First-principles data

the aqueous cleavage of the Si-O bond of SiF3-OSiH3 (a cluster model of SiO2) by HF with acetic acid, 3 further explicit waters, etchant at 1 mol/L, its parts already together, an alternative to the lowest path found, associative path by r2SCAN-D4/SMD//B3LYP-D4 (remark: this method missed its lab check) => Gibbs energy of activation at 25 °C taken as the largest increase from the reactants or any preceding minimum 27.6 kJ/mol
the aqueous cleavage of the Si-Si bond of SiH2(OH)-Si(GeH3)3 (a cluster model of SiGe) by F⁻, 3 further explicit waters, etchant at 1 mol/L, associative path by ωB97M-V/SMD//B3LYP-D4 (remark: this method missed its lab check) => Gibbs energy of activation at 25 °C taken as the largest increase from the reactants or any preceding minimum 38.6 kJ/mol, decadic logarithm of the Eyring–Polanyi rate per bond in s⁻¹ at 25 °C with etchant at 1 mol dm⁻³ 6.0, common logarithm of the per-bond second-order rate constant k2 in L mol⁻¹ s⁻¹ (Eyring theory, 25 °C, infinite dilution) 6.0